Simulation summary

formula; space group; method; computed band-gap energy [eV]
alpha-palladium(II) chloride; -; HSE; 2.3
triclinic O₅PSnV; P1̄; r2SCAN+U; 1.1
triclinic C₁₈H₁₃Cl₂NO₂; P1̄; HSE; 3.6
rhombohedral MnN₃O₆Rb; R3; HSE; 3.9
monoclinic Cl₂F₄Rb₂W; C2/m; HSE; 2.5
monoclinic neptunium plutonium bromide (NpPuBr₅); P2₁/m; HSE; 0.7
ScNi2In2; P4/nmm; r²SCAN; 0.0
Ra2ScO3F; I4mm; HSE; 4.9
trigonal InO₆RhSb; P3̄1c; HSE; 1.0
rhombohedral Na-Ba-Bi compound Na₄BaBi₂; R3̄m; HSE; 0.6
monoclinic AtCaHO; C2/m; HSE; 3.4
tetragonal barium scandium fluoride (Ba₃Sc₂F₁₂); P4/mbm; HSE; 8.6